Calculated properties

Task: estimate the DFT (PBEsol) result for YSc4GaN6 (P2/m).
Answer: heat of formation -1.7 eV/atom

Task: estimate the DFT-LDA result for a two-dimensional crystal of BiSbSTe2 (R3m) (1-layer).
Answer: heat of formation -0.1 eV/atom

Q: What does DFT-LDA give for ZrSiC2 (P3m1) (remark: doubtful: it includes the strain energy of another functional's geometry)?
A: The heat of formation is 0.0 eV/atom.

Task: estimate the PET-MAD-S 1.6 (machine-learned potential) result for Y3Sc2InN6 (Cm).
Answer: heat of formation -1.7 eV/atom

Q: What does rev-vdW-DF2 give for a two-dimensional crystal of 2H beta-GaSe (1-layer) (remark: doubtful: it includes the strain energy of another functional's geometry)?
A: The heat of formation is -0.5 eV/atom.

Q: What does DFT (PBEsol) give for Ga6AsP3Sb2 (P1)?
A: The heat of formation is -0.3 eV/atom.

Task: estimate the PET-OMAD-S (machine-learned potential) result for Zr3Si3N8 (R3).
Answer: heat of formation -1.2 eV/atom

Task: estimate the MACE-MPA-0+D3(BJ) (machine-learned potential) result for ordered In0.5Ga0.5Te0.5Se0.25S0.25 (Cm).
Answer: heat of formation -0.4 eV/atom